Calculated properties

Formula, System, Method, Remark, SAM formation energy per molecule vs the unfunctionalized surface and gas-phase precursor (negative if exothermic) [eV]
pristine Mo(110), "ordered monolayer of C6H6O (R-OH → RO* + ½ H2, R = phenyl), packing density 3.58 molecules/nm², 1 per supercell", r2SCAN+rVV10 on rev-vdW-DF2 geometries, "not checked against measurements; a ring has leant over, and binds through its carbons", -2.13